Computed values

DFT-r2SCAN predicts that ZnPb2Sn2Te5 (space group R3m) (remark: doubtful: this method may have relaxed the cell to another structure than the given one) has a formation enthalpy of -0.34 eV/atom.
DFT (LDA) predicts that CdAl4Sb4Se (space group R3m, no. 160) (-2.4% uniaxial strain parallel to [11-20]) has a computed bandgap of 0.63 eV.
DFT-HSE06 predicts that Y5Ti3N8 (space group R-3m, no. 166) (constrained to the Y5Zr3N8 lattice) has a DOS near EF (about ±0.4 eV) of 0.248 states/eV per atom.
DFT-HSE06 predicts that L10 NiPt (space group P4/mmm, no. 123) (-1.2% equibiaxial strain in (100)) has a computed bandgap of 0.00 eV. As measured, unstrained Pt0.5Ni0.5 (alloy, disordered fcc, Fm-3m) has a band gap of 0 eV (a metal, no gap).
WC predicts that NbCoNiAl (space group P-43m) has a spin polarisation near the Fermi level of -21.10 % and a largest atomic spin magnetic moment of 1.176 μ_B.
revTPSS gives HfPdAgAl (space group P-43m, no. 215) (remark: doubtful: it includes the strain energy of another functional's geometry) a total-energy difference E − E(ordered F-43m) of -2.537 meV atom⁻¹.
DFT-r2SCAN gives Hf3IrPdIn3 (space group P-6, no. 174) (+2% equibiaxial strain in (11-20)) a DOS near EF (about ±0.2 eV) of 0.356 states/eV per atom and a mean in-plane normal stress in the tension-positive convention of 3.563 GPa.
rev-vdW-DF2 predicts that Kr (space group P63/mmc, no. 194) (at 8 GPa) has an electron effective mass of 0.34 m_0. Experimentally, Kr (solid, Fm-3m) at ambient pressure has an electron mass of 0.5 m_e (from Wannier series of methyl iodide impurity, impurity absorption spectra).